PBE gives the (100) surface of ScTaAl2 (space group Pmn21) (7.6 Å film) a near-Fermi-level density of states (DOS, window half-width ≈ 0.2 eV) of 0.833 states/eV per atom.
PBE predicts that hexagonal WZrN2(11-20) surface (space group P-6m2) (7.3 Å slab) has a near-Fermi-level density of states (DOS, window half-width ≈ 0.2 eV) of 0.277 states/eV per atom.
PBE predicts that orthorhombic Al2Ni(001) surface (space group Immm) (16.0 Å slab) has a near-Fermi-level density of states (DOS, window half-width ≈ 0.2 eV) of 0.474 states/eV per atom.
PW91 gives InSb (space group Pmmn) a near-Fermi-level density of states (DOS, window half-width ≈ 0.2 eV) of 0.392 states/eV per atom and an average Fermi velocity of 11.78 10⁵ m/s.
LDA gives a nanosheet of rhombohedral GaSbTe3 (space group R3m) (thickness 1 layer) (remark: doubtful) a near-Fermi-level density of states (DOS, window half-width ≈ 0.2 eV) of 0.278 states/eV per atom.
vdW-DF-cx predicts that AuCuIn4 (space group I422) has a near-Fermi-level density of states (DOS, window half-width ≈ 0.2 eV) of 0.367 states/eV per atom.
PBE+D3(BJ) predicts that a nanosheet of trigonal GeSe2 (space group P-3m1) (2L) has a near-Fermi-level density of states (DOS, window half-width ≈ 0.2 eV) of 0.255 states/eV per atom.
PBEsol predicts that hexagonal CoFe(11-20) surface (space group P-6m2) (4.8 Å slab) (remark: doubtful) has a near-Fermi-level density of states (DOS, window half-width ≈ 0.2 eV) of 2.716 states/eV per atom.
PBE gives D022 Al3V(100) surface (space group I4/mmm) (3.8 Å slab) a near-Fermi-level density of states (DOS, window half-width ≈ 0.2 eV) of 1.248 states/eV per atom.
PBE predicts that fluorite-type CoSi2(110) surface (space group Fm-3m) (15.0 Å slab) has a near-Fermi-level density of states (DOS, window half-width ≈ 0.2 eV) of 0.458 states/eV per atom.
WC predicts that B1 InN(001) surface (18.6 Å slab) has a near-Fermi-level density of states (DOS, window half-width ≈ 0.2 eV) of 0.164 states/eV per atom.
PBEsol gives marcasite-type CrSb2(001) surface (4.7 Å slab) a near-Fermi-level density of states (DOS, window half-width ≈ 0.2 eV) of 0.507 states/eV per atom, a spin polarization near EF of 47.19 % and a highest spin moment of any atom of 3.449 Bohr magnetons.
PBEsol predicts that monoclinic Cu3Ni2(100) surface (space group C2/m) (10.8 Å slab) (remark: doubtful) has a near-Fermi-level density of states (DOS, window half-width ≈ 0.2 eV) of 0.955 states/eV per atom.
LDA predicts that a (110) film of CaAu2Cd (about 7 Å thick) (remark: doubtful) has a near-Fermi-level density of states (DOS, window half-width ≈ 0.2 eV) of 0.428 states/eV per atom.
PBE predicts that CsCl-type CoSi (space group Pm-3m) has a near-Fermi-level density of states (DOS, window half-width ≈ 0.2 eV) of 0.837 states/eV per atom, a spin polarization near EF of -57.72 % and a highest spin moment of any atom of 0.560 Bohr magnetons.
PBEsol predicts that the (100) surface of CoAgSn2 (space group Pmn21) (3.9 Å film) has a near-Fermi-level density of states (DOS, window half-width ≈ 0.2 eV) of 0.764 states/eV per atom.
PBE gives monoclinic Al5GaAs6(100) surface (space group C2/m) (6.7 Å slab) (remark: doubtful) a near-Fermi-level density of states (DOS, window half-width ≈ 0.2 eV) of 0.198 states/eV per atom.
PBE gives a (001) thin film of WTa2Si6 (approximately 13 Å in thickness, {0001}-oriented in the parent hexagonal frame, vanadium in place of the outermost tantalum) a near-Fermi-level density of states (DOS, window half-width ≈ 0.2 eV) of 0.586 states/eV per atom, a spin polarization near EF of -17.06 % and a highest spin moment of any atom of 0.740 Bohr magnetons.
optB88-vdW predicts that the (001) surface of Ta3Ge4Si2 (space group C2) (6.7 Å film) has a near-Fermi-level density of states (DOS, window half-width ≈ 0.2 eV) of 0.897 states/eV per atom.
LDA predicts that L12 FeNi3(111) surface (8.1 Å slab) has a near-Fermi-level density of states (DOS, window half-width ≈ 0.2 eV) of 0.897 states/eV per atom, a spin polarization near EF of -64.58 % and a highest spin moment of any atom of 2.802 Bohr magnetons.
PBEsol gives tetragonal Al2NiNb(100) surface (space group I-4m2) (7.6 Å slab) a near-Fermi-level density of states (DOS, window half-width ≈ 0.2 eV) of 0.908 states/eV per atom.
PBEsol gives orthorhombic NbVS4 (space group Cmmm) a near-Fermi-level density of states (DOS, window half-width ≈ 0.2 eV) of 0.650 states/eV per atom.
PBEsol predicts that a (110) thin film of ZnLiP (approximately 8 Å thick, with Hg on the outermost Li sites) has a near-Fermi-level density of states (DOS, window half-width ≈ 0.2 eV) of 0.365 states/eV per atom.
WC gives a (111) thin film of Ag3Ni (ca. 9 Å thick) (remark: doubtful) a near-Fermi-level density of states (DOS, window half-width ≈ 0.2 eV) of 0.532 states/eV per atom.
PBE predicts that CrB-type SrSi(100) surface (9.6 Å slab) has a near-Fermi-level density of states (DOS, window half-width ≈ 0.2 eV) of 0.632 states/eV per atom.
r2SCAN gives cubic Pd (space group Fm-3m) a near-Fermi-level density of states (DOS, window half-width ≈ 0.2 eV) of 2.047 states/eV per atom and an average Fermi velocity of 2.933 10⁵ m/s.
AM05 predicts that tetragonal CoFe4 (space group I4/mmm) has a near-Fermi-level density of states (DOS, window half-width ≈ 0.2 eV) of 0.598 states/eV per atom, a spin polarization near EF of 16.04 % and a highest spin moment of any atom of 2.628 Bohr magnetons.
PBE predicts that MoPt2-type Pt2V(010) surface (7.6 Å slab) has a near-Fermi-level density of states (DOS, window half-width ≈ 0.2 eV) of 1.129 states/eV per atom.
RPBE gives orthorhombic Ta3CN2 (space group Amm2) a near-Fermi-level density of states (DOS, window half-width ≈ 0.2 eV) of 0.219 states/eV per atom.
SCAN gives dhcp Al a near-Fermi-level density of states (DOS, window half-width ≈ 0.2 eV) of 0.391 states/eV per atom and an average Fermi velocity of 13.20 10⁵ m/s.
WC gives η2-CuAl(100) surface (11.0 Å slab) a near-Fermi-level density of states (DOS, window half-width ≈ 0.2 eV) of 0.333 states/eV per atom.
PBEsol gives monoclinic NbTa2C3(100) surface (space group C2/m) (20.0 Å slab) a near-Fermi-level density of states (DOS, window half-width ≈ 0.2 eV) of 0.275 states/eV per atom.